We ran optB88-vdW//rev-vdW-DF2 on the reaction Si2H6* → SiH3SiH2* + H* on Si-terminated PtSi(011) (axes b < a < c) precovered with 3.8 CH3 per nm² (1.58 nm² cell) (remark: the same calculation in rev-vdW-DF2 missed its lab check on clean surfaces' barriers; any barrier to entering the layer is left out) and found that its ETS relative to the gas-phase reactant is -0.19 eV. When Ru substituting for Ti (Ru_Ti) in antiferrodistortive TiSrO3 (charge +2, spin 1, about C1 symmetry, nucleus: Sr with 12 O at 2.65 to 2.86 Å, 3.4 Å from the atom with the most spin) is calculated with r²SCAN on HSE06 geometries (remark: some of the distortion may be the host's own), the ⁸⁷Sr quadrupole coupling e²Qq/h is 10.2 MHz and the local spin population from Voronoi analysis is 0.002 electrons.